First-principles data

Compound; Space group; Theory; Bulk modulus [GPa]
tetragonal ZrOS; P4/nmm; DFT-r2SCAN; 179